Simulation summary

Compound & Case & Theory & Newly formed Si–Si bond length in the product (shorter of two) [angstrom] & Final-state Si–Si bond length for the longer of the two newly formed bonds [angstrom] \\
\hline
H-terminated Si(001)-(2×1) except at the reaction site & reaction Si4H10(g) → Si2H5* + Si2H5* (dissociative adsorption) at the two atoms of one dimer (bare Si and bare Si), slab model with a 2.36 nm² lateral cell & r2SCAN+rVV10 & 2.34 & 2.36 \\